Relaxed structures from a DFT study of these cases, among others:
- the reaction 1/2 O2(g) → O(surface) on initially bare Ag(100), after adsorbing 0.8 O per nm²
- the reaction O(g) → O(surface) on initially bare Ag(100), after adsorbing 0.8 O per nm²
- the reaction H2O(g) → O(surface) + H2(g) on initially bare Ag(100), after adsorbing 0.8 O per nm²
- the removal of one surface atom as Ag(g) on initially bare Ag(100), after adsorbing 0.8 O per nm²
- the removal of one surface atom as AgO(g) on initially bare Ag(100), after adsorbing 0.8 O per nm²
- the removal of one surface atom as Ag(g) on bare Ag(100)
- the reaction 1/2 O2(g) → O(surface) on initially bare Ag(100), after adsorbing 3.0 O per nm²
- the reaction O(g) → O(surface) on initially bare Ag(100), after adsorbing 3.0 O per nm²

They can include metastable forms and reference structures, such as a clean host or a free molecule. Learned potentials proposed many of the starting structures, and made any amorphous part.

The surface at one coverage (Ag80O), relaxed in r2SCAN+rVV10 with the first 32 atoms held:
81
Lattice="11.5303 0 0 0 11.5303 0 0 0 28" pbc="T T F"
Ag 1.441 1.441 2
Ag 4.324 1.441 2
Ag 7.206 1.441 2
Ag 10.089 1.441 2
Ag 1.441 4.324 2
Ag 4.324 4.324 2
Ag 7.206 4.324 2
Ag 10.089 4.324 2
Ag 1.441 7.206 2
Ag 4.324 7.206 2
Ag 7.206 7.206 2
Ag 10.089 7.206 2
Ag 1.441 10.089 2
Ag 4.324 10.089 2
Ag 7.206 10.089 2
Ag 10.089 10.089 2
Ag 0 0 4.038
Ag 2.883 0 4.038
Ag 5.765 0 4.038
Ag 8.648 0 4.038
Ag 0 2.883 4.038
Ag 2.883 2.883 4.038
Ag 5.765 2.883 4.038
Ag 8.648 2.883 4.038
Ag 0 5.765 4.038
Ag 2.883 5.765 4.038
Ag 5.765 5.765 4.038
Ag 8.648 5.765 4.038
Ag 0 8.648 4.038
Ag 2.883 8.648 4.038
Ag 5.765 8.648 4.038
Ag 8.648 8.648 4.038
Ag 1.439 1.438 6.076
Ag 4.327 1.439 6.076
Ag 7.206 1.441 6.077
Ag 10.09 1.44 6.077
Ag 1.439 4.327 6.076
Ag 4.327 4.327 6.076
Ag 7.206 4.325 6.077
Ag 10.09 4.325 6.077
Ag 1.441 7.205 6.077
Ag 4.325 7.205 6.077
Ag 7.204 7.204 6.079
Ag 10.092 7.203 6.079
Ag 1.441 10.09 6.077
Ag 4.325 10.09 6.077
Ag 7.204 10.092 6.079
Ag 10.092 10.092 6.079
Ag 0.012 0.011 8.133
Ag 2.883 0.011 8.119
Ag 5.755 0.012 8.133
Ag 0.012 2.883 8.119
Ag 2.883 2.883 8.084
Ag 5.755 2.883 8.119
Ag 8.649 2.883 8.108
Ag 0.012 5.754 8.133
Ag 2.883 5.754 8.119
Ag 5.754 5.754 8.133
Ag 8.648 5.777 8.105
Ag 2.883 8.648 8.108
Ag 5.777 8.648 8.105
Ag 8.648 8.648 8.125
Ag 11.519 8.648 8.105
Ag 8.648 11.519 8.104
Ag 7.224 1.436 10.107
Ag 10.073 1.435 10.107
Ag 7.224 4.33 10.107
Ag 10.073 4.33 10.107
Ag 1.436 7.223 10.107
Ag 4.33 7.223 10.107
Ag 7.207 7.207 10.121
Ag 10.089 7.207 10.121
Ag 1.435 10.072 10.107
Ag 4.33 10.072 10.107
Ag 7.207 10.09 10.121
Ag 10.089 10.089 10.121
Ag 1.385 1.385 10.169
Ag 4.381 1.386 10.169
Ag 1.386 4.38 10.169
Ag 4.38 4.38 10.169
O 2.883 2.882 10.846

A gas (AgO, net moment 1 μB), relaxed in r2SCAN+rVV10:
2
AgO
Ag 0 0.009 -0.989
O 0 -0.009 0.989

The surface at one coverage (Ag80O4), relaxed in r2SCAN+rVV10 with the first 32 atoms held:
84
Lattice="11.5303 0 0 0 11.5303 0 0 0 28" pbc="T T F"
Ag 1.441 1.441 2
Ag 4.324 1.441 2
Ag 7.206 1.441 2
Ag 10.089 1.441 2
Ag 1.441 4.324 2
Ag 4.324 4.324 2
Ag 7.206 4.324 2
Ag 10.089 4.324 2
Ag 1.441 7.206 2
Ag 4.324 7.206 2
Ag 7.206 7.206 2
Ag 10.089 7.206 2
Ag 1.441 10.089 2
Ag 4.324 10.089 2
Ag 7.206 10.089 2
Ag 10.089 10.089 2
Ag 0 0 4.038
Ag 2.883 0 4.038
Ag 5.765 0 4.038
Ag 8.648 0 4.038
Ag 0 2.883 4.038
Ag 2.883 2.883 4.038
Ag 5.765 2.883 4.038
Ag 8.648 2.883 4.038
Ag 0 5.765 4.038
Ag 2.883 5.765 4.038
Ag 5.765 5.765 4.038
Ag 8.648 5.765 4.038
Ag 0 8.648 4.038
Ag 2.883 8.648 4.038
Ag 5.765 8.648 4.038
Ag 8.648 8.648 4.038
Ag 1.448 1.44 6.074
Ag 4.318 1.442 6.075
Ag 7.213 1.442 6.075
Ag 10.083 1.441 6.074
Ag 1.448 4.324 6.075
Ag 4.318 4.323 6.074
Ag 7.213 4.323 6.074
Ag 10.083 4.324 6.074
Ag 1.448 7.205 6.074
Ag 4.318 7.207 6.074
Ag 7.213 7.207 6.074
Ag 10.083 7.206 6.074
Ag 1.448 10.089 6.074
Ag 4.318 10.088 6.074
Ag 7.213 10.088 6.074
Ag 10.083 10.089 6.074
Ag 0.001 0 8.059
Ag 2.9 -0.001 8.137
Ag 5.766 0 8.109
Ag 8.632 0 8.137
Ag 0 2.883 8.109
Ag 2.866 2.882 8.137
Ag 5.765 2.883 8.06
Ag 8.665 2.882 8.137
Ag 0 5.765 8.06
Ag 2.899 5.765 8.137
Ag 5.765 5.766 8.109
Ag 8.631 5.765 8.137
Ag 0 8.648 8.109
Ag 2.866 8.647 8.137
Ag 5.766 8.648 8.059
Ag 8.665 8.648 8.137
Ag 4.287 1.405 10.144
Ag 7.244 1.406 10.144
Ag 1.477 1.476 10.144
Ag 10.054 1.477 10.144
Ag 1.478 4.287 10.144
Ag 10.052 4.289 10.144
Ag 4.288 4.361 10.144
Ag 7.242 4.36 10.144
Ag 1.478 7.242 10.144
Ag 4.288 7.172 10.144
Ag 7.244 7.171 10.144
Ag 10.054 7.242 10.144
Ag 1.478 10.053 10.144
Ag 4.288 10.125 10.144
Ag 7.243 10.125 10.144
Ag 10.053 10.054 10.144
O 5.765 2.882 10.88
O 0.001 5.764 10.881
O 5.766 8.647 10.882
O 0.001 11.529 10.882

The surface at one coverage (Ag80O8), relaxed in r2SCAN+rVV10 with the first 32 atoms held:
88
Lattice="11.5303 0 0 0 11.5303 0 0 0 28" pbc="T T F"
Ag 1.441 1.441 2
Ag 4.324 1.441 2
Ag 7.206 1.441 2
Ag 10.089 1.441 2
Ag 1.441 4.324 2
Ag 4.324 4.324 2
Ag 7.206 4.324 2
Ag 10.089 4.324 2
Ag 1.441 7.206 2
Ag 4.324 7.206 2
Ag 7.206 7.206 2
Ag 10.089 7.206 2
Ag 1.441 10.089 2
Ag 4.324 10.089 2
Ag 7.206 10.089 2
Ag 10.089 10.089 2
Ag 0 0 4.038
Ag 2.883 0 4.038
Ag 5.765 0 4.038
Ag 8.648 0 4.038
Ag 0 2.883 4.038
Ag 2.883 2.883 4.038
Ag 5.765 2.883 4.038
Ag 8.648 2.883 4.038
Ag 0 5.765 4.038
Ag 2.883 5.765 4.038
Ag 5.765 5.765 4.038
Ag 8.648 5.765 4.038
Ag 0 8.648 4.038
Ag 2.883 8.648 4.038
Ag 5.765 8.648 4.038
Ag 8.648 8.648 4.038
Ag 1.435 1.442 6.087
Ag 4.33 1.442 6.087
Ag 7.2 1.442 6.087
Ag 10.096 1.442 6.087
Ag 1.446 4.323 6.074
Ag 4.318 4.323 6.074
Ag 7.211 4.323 6.074
Ag 10.084 4.323 6.074
Ag 1.448 7.207 6.087
Ag 4.318 7.207 6.087
Ag 7.213 7.207 6.087
Ag 10.083 7.207 6.086
Ag 1.437 10.088 6.074
Ag 4.329 10.088 6.074
Ag 7.202 10.088 6.074
Ag 10.094 10.088 6.074
Ag 2.881 2.909 8.111
Ag 5.763 2.93 8.127
Ag 8.646 2.909 8.111
Ag 11.528 2.93 8.127
Ag 0 5.754 8.062
Ag 5.765 5.755 8.063
Ag 0 8.674 8.11
Ag 2.884 8.695 8.127
Ag 5.765 8.674 8.111
Ag 8.649 8.695 8.126
Ag 2.884 11.519 8.063
Ag 8.649 11.52 8.062
Ag 2.882 5.713 8.157
Ag 8.647 5.714 8.157
Ag 0.002 11.479 8.157
Ag 5.767 11.479 8.157
Ag 1.323 1.462 10.068
Ag 4.44 1.458 10.065
Ag 7.089 1.463 10.068
Ag 10.204 1.459 10.065
Ag 1.556 7.228 10.065
Ag 4.206 7.223 10.068
Ag 7.322 7.227 10.065
Ag 9.972 7.224 10.067
O 0.002 5.643 10.425
O 5.766 5.643 10.425
O 2.88 11.408 10.427
O 8.645 11.408 10.423
Ag 1.478 4.23 10.568
Ag 4.292 4.229 10.572
Ag 7.244 4.231 10.569
Ag 10.056 4.229 10.572
Ag 1.407 9.993 10.573
Ag 4.359 9.998 10.567
Ag 7.172 9.993 10.572
Ag 10.124 9.997 10.567
O 2.885 2.803 11.032
O 8.65 2.804 11.033
O 5.763 8.569 11.032
O 11.528 8.569 11.033

The surface at one coverage (Ag80O12), relaxed in r2SCAN+rVV10 with the first 32 atoms held:
92
Lattice="11.5303 0 0 0 11.5303 0 0 0 28" pbc="T T F"
Ag 1.441 1.441 2
Ag 4.324 1.441 2
Ag 7.206 1.441 2
Ag 10.089 1.441 2
Ag 1.441 4.324 2
Ag 4.324 4.324 2
Ag 7.206 4.324 2
Ag 10.089 4.324 2
Ag 1.441 7.206 2
Ag 4.324 7.206 2
Ag 7.206 7.206 2
Ag 10.089 7.206 2
Ag 1.441 10.089 2
Ag 4.324 10.089 2
Ag 7.206 10.089 2
Ag 10.089 10.089 2
Ag 0 0 4.038
Ag 2.883 0 4.038
Ag 5.765 0 4.038
Ag 8.648 0 4.038
Ag 0 2.883 4.038
Ag 2.883 2.883 4.038
Ag 5.765 2.883 4.038
Ag 8.648 2.883 4.038
Ag 0 5.765 4.038
Ag 2.883 5.765 4.038
Ag 5.765 5.765 4.038
Ag 8.648 5.765 4.038
Ag 0 8.648 4.038
Ag 2.883 8.648 4.038
Ag 5.765 8.648 4.038
Ag 8.648 8.648 4.038
Ag 4.324 1.449 6.049
Ag 10.089 1.449 6.049
Ag 4.324 7.214 6.049
Ag 10.089 7.214 6.049
Ag 1.441 1.462 6.068
Ag 7.206 1.462 6.068
Ag 1.441 4.322 6.099
Ag 4.324 4.297 6.086
Ag 7.206 4.322 6.099
Ag 10.089 4.298 6.086
Ag 1.441 7.227 6.068
Ag 7.206 7.227 6.068
Ag 1.441 10.087 6.099
Ag 4.324 10.062 6.086
Ag 7.206 10.087 6.099
Ag 10.089 10.063 6.086
Ag 0.039 5.732 8.069
Ag 2.842 5.732 8.069
Ag 5.805 5.732 8.069
Ag 8.607 5.733 8.069
Ag 0.04 11.497 8.069
Ag 2.842 11.498 8.069
Ag 5.805 11.497 8.069
Ag 8.607 11.498 8.069
Ag 0.047 2.953 8.166
Ag 2.837 2.953 8.166
Ag 5.812 2.953 8.166
Ag 8.602 2.954 8.166
Ag 0.046 8.718 8.166
Ag 2.836 8.719 8.167
Ag 5.812 8.718 8.166
Ag 8.601 8.719 8.166
O 4.324 1.452 8.998
O 10.089 1.453 8.998
O 4.323 7.217 8.997
O 10.088 7.217 8.998
O 1.441 2.176 10.092
O 7.206 2.176 10.092
O 1.441 7.941 10.092
O 7.205 7.941 10.092
Ag 1.441 0.015 10.567
Ag 7.206 0.015 10.567
Ag 4.323 0.174 10.616
Ag 10.088 0.174 10.616
Ag 1.441 5.78 10.567
Ag 7.206 5.781 10.567
Ag 4.323 5.939 10.615
Ag 10.088 5.939 10.616
Ag 0.017 3.353 11.058
Ag 2.865 3.354 11.058
Ag 5.781 3.354 11.058
Ag 8.63 3.353 11.058
Ag 0.016 9.118 11.058
Ag 2.865 9.118 11.059
Ag 5.781 9.118 11.059
Ag 8.63 9.118 11.058
O 4.323 4.447 12
O 10.088 4.446 12
O 4.323 10.211 12.001
O 10.088 10.211 12

The surface at one coverage (Ag80O16), relaxed in r2SCAN+rVV10 with the first 32 atoms held:
96
Lattice="11.5303 0 0 0 11.5303 0 0 0 28" pbc="T T F"
Ag 1.441 1.441 2
Ag 4.324 1.441 2
Ag 7.206 1.441 2
Ag 10.089 1.441 2
Ag 1.441 4.324 2
Ag 4.324 4.324 2
Ag 7.206 4.324 2
Ag 10.089 4.324 2
Ag 1.441 7.206 2
Ag 4.324 7.206 2
Ag 7.206 7.206 2
Ag 10.089 7.206 2
Ag 1.441 10.089 2
Ag 4.324 10.089 2
Ag 7.206 10.089 2
Ag 10.089 10.089 2
Ag 0 0 4.038
Ag 2.883 0 4.038
Ag 5.765 0 4.038
Ag 8.648 0 4.038
Ag 0 2.883 4.038
Ag 2.883 2.883 4.038
Ag 5.765 2.883 4.038
Ag 8.648 2.883 4.038
Ag 0 5.765 4.038
Ag 2.883 5.765 4.038
Ag 5.765 5.765 4.038
Ag 8.648 5.765 4.038
Ag 0 8.648 4.038
Ag 2.883 8.648 4.038
Ag 5.765 8.648 4.038
Ag 8.648 8.648 4.038
Ag 10.075 4.292 5.99
Ag 7.166 4.353 6.037
Ag 7.213 7.248 6.04
Ag 7.198 10.132 6.005
Ag 1.471 1.346 6.072
Ag 10.075 1.397 6.09
Ag 7.222 1.498 6.064
Ag 1.445 4.327 6.079
Ag 4.328 4.298 6.095
Ag 1.477 7.115 6.061
Ag 4.311 7.245 6.125
Ag 10.047 7.203 6.112
Ag 1.464 10.075 6.135
Ag 4.346 10.065 6.057
Ag 10.113 10.071 6.093
Ag 4.326 1.462 6.151
O 11.516 2.83 7.147
O 0.079 8.494 7.239
O 9.91 5.613 7.877
Ag 5.93 0.018 8.012
Ag 3.055 5.61 8.086
Ag 5.894 5.797 8.053
Ag 2.623 2.887 8.151
Ag 3.116 11.198 8.179
O 6.944 7.85 8.264
O 7.327 2.339 8.354
Ag 8.631 3.976 8.422
Ag 2.341 8.545 8.381
Ag 8.334 9.378 8.424
O 9.968 10.695 8.351
Ag 0.278 0.222 8.539
Ag 5.272 3.144 8.516
Ag 5.028 8.931 8.544
Ag 8.686 0.786 8.578
Ag 0.204 6.059 8.78
O 2.021 1.158 9.308
Ag 11.366 3.273 9.276
Ag 8.622 6.681 9.325
Ag 11.057 8.816 9.399
O 1.995 6.68 9.655
O 5.341 0.462 10.19
O 5.321 6.276 10.284
Ag 3.887 4.69 10.686
Ag 3.858 1.909 10.835
Ag 6.802 4.816 10.754
Ag 6.846 10.575 10.773
Ag 6.732 1.938 10.882
Ag 3.844 7.695 10.926
Ag 3.961 10.494 10.864
Ag 6.697 7.751 11.028
O 11.08 0.504 11.051
Ag 9.602 1.967 11.147
Ag 1.104 10.571 11.128
Ag 9.7 4.81 11.223
Ag 9.629 10.547 11.297
Ag 1.012 1.99 11.45
Ag 1.042 4.823 11.404
O 8.125 3.387 11.572
Ag 0.967 7.809 11.645
Ag 9.604 7.735 11.702
O 2.573 3.373 11.751
O 2.573 9.195 11.787
O 8.09 9.175 11.81
O 11.061 6.282 11.926

The surface at one coverage (Ag80O24), relaxed in r2SCAN+rVV10 with the first 32 atoms held:
104
Lattice="11.5303 0 0 0 11.5303 0 0 0 28" pbc="T T F"
Ag 1.441 1.441 2
Ag 4.324 1.441 2
Ag 7.206 1.441 2
Ag 10.089 1.441 2
Ag 1.441 4.324 2
Ag 4.324 4.324 2
Ag 7.206 4.324 2
Ag 10.089 4.324 2
Ag 1.441 7.206 2
Ag 4.324 7.206 2
Ag 7.206 7.206 2
Ag 10.089 7.206 2
Ag 1.441 10.089 2
Ag 4.324 10.089 2
Ag 7.206 10.089 2
Ag 10.089 10.089 2
Ag 0 0 4.038
Ag 2.883 0 4.038
Ag 5.765 0 4.038
Ag 8.648 0 4.038
Ag 0 2.883 4.038
Ag 2.883 2.883 4.038
Ag 5.765 2.883 4.038
Ag 8.648 2.883 4.038
Ag 0 5.765 4.038
Ag 2.883 5.765 4.038
Ag 5.765 5.765 4.038
Ag 8.648 5.765 4.038
Ag 0 8.648 4.038
Ag 2.883 8.648 4.038
Ag 5.765 8.648 4.038
Ag 8.648 8.648 4.038
Ag 7.064 4.26 6.029
Ag 10.231 4.29 6.022
Ag 1.421 4.371 6.036
Ag 4.34 4.351 6.045
Ag 7.349 10.025 6.029
Ag 1.461 10.136 6.036
Ag 4.181 10.056 6.022
Ag 10.073 10.117 6.045
Ag 10.094 1.449 6.089
Ag 1.423 1.468 6.076
Ag 1.46 7.234 6.076
Ag 4.319 7.215 6.089
O 5.787 0.164 6.28
O 8.626 5.93 6.28
Ag 4.263 1.525 6.59
Ag 7.301 1.523 6.623
Ag 7.112 7.288 6.623
Ag 10.15 7.29 6.59
O 0.003 0.105 7.105
O 2.806 2.898 7.142
O 8.719 2.97 7.124
O 2.879 5.87 7.104
O 0.077 8.663 7.143
O 5.694 8.736 7.124
O 0.036 4.317 7.968
O 5.724 4.344 7.996
O 2.846 10.083 7.968
O 8.689 10.11 7.996
Ag 7.193 5.406 9.042
Ag 10.101 5.38 9.027
Ag 4.312 11.146 9.026
Ag 7.22 11.171 9.043
Ag 0.009 2.53 9.067
Ag 5.759 2.558 9.104
Ag 1.451 5.447 9.1
Ag 4.313 5.482 9.114
Ag 2.873 8.296 9.067
Ag 8.653 8.324 9.104
Ag 1.431 11.213 9.1
Ag 10.1 11.248 9.115
Ag 2.862 2.368 9.164
Ag 8.674 2.441 9.157
Ag 0.02 8.134 9.165
Ag 5.738 8.206 9.156
O 5.756 0.704 10.101
O 8.657 6.469 10.101
O 0.012 0.796 10.277
O 2.87 6.561 10.276
O 8.608 1.436 11.04
O 5.802 7.202 11.04
O 2.925 1.39 11.059
O 11.486 7.155 11.06
Ag 2.874 4.742 11.526
Ag 8.655 4.799 11.544
Ag 0.008 10.507 11.526
Ag 5.756 10.564 11.544
Ag 0 5.242 11.856
Ag 5.764 5.293 11.857
Ag 2.882 11.008 11.857
Ag 8.645 11.058 11.857
Ag 1.43 2.461 11.978
Ag 4.355 2.501 12.018
Ag 7.177 2.537 12.01
Ag 10.097 2.5 11.978
Ag 1.45 8.227 11.98
Ag 4.314 8.266 11.978
Ag 7.233 8.302 12.011
Ag 10.055 8.266 12.017
O 0.012 3.528 12.958
O 5.755 3.595 12.99
O 2.869 9.294 12.959
O 8.655 9.36 12.99

The surface at one coverage (Ag80O32), relaxed in r2SCAN+rVV10 with the first 32 atoms held:
112
Lattice="11.5303 0 0 0 11.5303 0 0 0 28" pbc="T T F"
Ag 1.441 1.441 2
Ag 4.324 1.441 2
Ag 7.206 1.441 2
Ag 10.089 1.441 2
Ag 1.441 4.324 2
Ag 4.324 4.324 2
Ag 7.206 4.324 2
Ag 10.089 4.324 2
Ag 1.441 7.206 2
Ag 4.324 7.206 2
Ag 7.206 7.206 2
Ag 10.089 7.206 2
Ag 1.441 10.089 2
Ag 4.324 10.089 2
Ag 7.206 10.089 2
Ag 10.089 10.089 2
Ag 0 0 4.038
Ag 2.883 0 4.038
Ag 5.765 0 4.038
Ag 8.648 0 4.038
Ag 0 2.883 4.038
Ag 2.883 2.883 4.038
Ag 5.765 2.883 4.038
Ag 8.648 2.883 4.038
Ag 0 5.765 4.038
Ag 2.883 5.765 4.038
Ag 5.765 5.765 4.038
Ag 8.648 5.765 4.038
Ag 0 8.648 4.038
Ag 2.883 8.648 4.038
Ag 5.765 8.648 4.038
Ag 8.648 8.648 4.038
O 1.441 1.54 5.018
O 7.206 1.54 5.018
O 4.324 7.305 5.017
O 10.089 7.305 5.017
O 4.324 4.195 5.099
O 10.089 4.195 5.099
O 1.441 9.961 5.099
O 7.206 9.961 5.099
O 1.441 5.442 5.922
O 7.206 5.442 5.922
O 4.323 11.208 5.923
O 10.088 11.207 5.923
Ag 1.44 1.324 7.041
Ag 7.205 1.324 7.041
Ag 4.323 1.445 7.004
Ag 10.088 1.444 7.003
Ag 4.322 7.089 7.039
Ag 10.088 7.089 7.039
Ag 1.44 7.209 7.002
Ag 7.205 7.209 7.002
Ag 0.041 4.314 7.07
Ag 2.84 4.313 7.07
Ag 5.806 4.314 7.07
Ag 8.605 4.313 7.07
Ag 2.923 10.079 7.07
Ag 5.722 10.078 7.069
Ag 8.688 10.079 7.07
Ag 11.487 10.078 7.069
O 4.323 3.21 8.101
O 10.088 3.209 8.1
O 1.44 8.974 8.099
O 7.205 8.974 8.099
O 1.437 0.937 9.068
O 7.202 0.936 9.068
O 4.318 6.702 9.065
O 10.084 6.701 9.065
Ag 1.436 2.792 9.967
Ag 7.201 2.792 9.966
Ag 0 5.53 9.993
Ag 2.873 5.529 9.993
Ag 5.765 5.53 9.993
Ag 8.638 5.528 9.992
Ag 4.319 8.555 9.967
Ag 10.084 8.555 9.966
Ag 2.881 11.293 9.996
Ag 5.757 11.293 9.996
Ag 8.647 11.292 9.995
Ag 11.522 11.293 9.996
Ag 4.318 2.543 10.065
Ag 10.083 2.543 10.064
Ag 1.436 8.311 10.065
Ag 7.202 8.311 10.065
O 1.436 4.52 11.121
O 7.201 4.52 11.12
O 4.319 10.283 11.122
O 10.085 10.283 11.121
O 4.313 1.82 12.044
O 10.078 1.82 12.043
O 1.434 7.589 12.045
O 7.199 7.589 12.045
Ag 1.431 3.099 12.836
Ag 7.196 3.099 12.836
Ag 4.315 8.864 12.839
Ag 10.08 8.864 12.838
Ag 2.902 6.444 12.949
Ag 5.73 6.444 12.949
Ag 8.667 6.444 12.949
Ag 11.495 6.445 12.949
Ag 0.017 0.68 12.951
Ag 2.844 0.679 12.951
Ag 5.782 0.68 12.951
Ag 8.609 0.679 12.951
Ag 4.314 3.629 13.001
Ag 10.08 3.628 13.001
Ag 1.432 9.396 13.004
Ag 7.197 9.396 13.004
O 4.316 5.386 13.969
O 10.081 5.385 13.969
O 1.43 11.153 13.973
O 7.195 11.152 13.973
